crystal; space group; method; remark; surface energy per unit area [J m-2]
K3TiTe3(1 0 0) surface; Cmce; r²SCAN+rVV10; -; 0.2
Ti4MnCo3(3 2 1) surface; Im-3m; r2SCAN; -; 2.5
VCr2P3(10-10) surface; P63/mcm; r2SCAN; -; 1.7
Cu3AlTe4(2 1 3) surface; I-42m; r²SCAN+rVV10; -; 0.6
AgSbTe(0 0 1) surface; P21/c; r²SCAN+rVV10; -; 0.4
Fe3GaAl(02-21) surface; R-3m; r2SCAN; perhaps lowered by a distortion; 1.8
CsMgF3(2 1 0) surface; Pm-3m; r2SCAN; -; 0.4
Ag6SnF12(11-20) surface; R-3; r2SCAN; -; 0.3